First-principles data

With DFT-PBEsol, we obtain for Si3Ge2Sn (Cm, #8) a unit-cell edge length a of 13.34 angstrom, a b-axis lattice constant of 4.008 angstrom, a unit-cell parameter c of 5.701 angstrom, a ρ_calc of 4.196 g/cm^3, an average nearest-neighbour interatomic distance of 2.413 angstrom and an average distance d_avg from Ge to the 4 nearest atoms of 2.467 angstrom.

Calculations on pyrite-type CoSe2 with DFT-PBE yield a unit-cell edge length a of 5.847 angstrom. In experiments on CoSe2 (Pa-3), a = 5.859 Å.

With DFT-PBE, we obtain for Ge at the Al position (GeAl) in AlN (Fm-3m, #225) (on 1 of 16 sublattice sites) a unit-cell edge length a of 4.100 angstrom, a mean distance between the dopant and its 6 nearest neighbours of 2.120 angstrom and a lattice volume change on a per-atom basis of 2.476 %.

Calculations on B at the Si position (BSi) in alpha-quartz SiO2 (on 1 of 9 sublattice sites) with DFT (r2SCAN) yield a unit-cell edge length a of 4.881 angstrom, a unit-cell parameter c of 5.339 angstrom, a mean distance between the dopant and its 4 nearest neighbours of 1.462 angstrom and a lattice volume change on a per-atom basis of -3.625 %.

With DFT-PBEsol, we obtain for Zn at the Al position (ZnAl) in AlB2 (P6/mmm, #191) (on 1 of 18 sublattice sites) a unit-cell edge length a of 3.002 angstrom, a unit-cell parameter c of 3.258 angstrom, a mean distance between the dopant and its 12 nearest neighbours of 2.398 angstrom and a lattice volume change on a per-atom basis of 0.093 %.

Calculations on CuO (P42/mmc) with DFT-PBE yield a unit-cell edge length a of 2.958 angstrom, a unit-cell parameter c of 5.178 angstrom, a ρ_calc of 5.829 g/cm^3, an average nearest-neighbour interatomic distance of 1.966 angstrom and a shortest interatomic distance d_min of 1.966 angstrom. Measurements on CuO (C2/c) find a density of 6.515 g/cm³ (single crystal, X-ray density, X-ray diffraction).

With rVV10, we obtain for Ge2SbAlTe5 (P3m1, #156) a unit-cell edge length a of 4.253 angstrom and a unit-cell parameter c of 17.10 angstrom.

With DFT-PBEsol, we obtain for a sheet of HfS2 a unit-cell edge length a of 3.491 angstrom, an average nearest-neighbour interatomic distance of 2.552 angstrom, a thickness excluding van der Waals radii of 3.130 angstrom and an average distance d_avg from S to the 3 nearest atoms of 2.552 angstrom.